{"compound": "β-Ga2O3", "space_group": "C2/m", "system": "Mg on Ga's site next to interstitial H, charge 0, on the Ga site with 6 O at 1.94 to 2.07 Å, atom: Mg with 6 O at 1.97 to 2.19 Å, part of the defect", "method": "PBEsol ΔSCF on r²SCAN geometries", "remark": "such values missed their lab check, which had only other elements; the frozen core may make Mg's shifts 10 to 20% too large", "ΔEB(Mg 2p) relative to Mg_Ga (q = -1) [eV]": 0.71}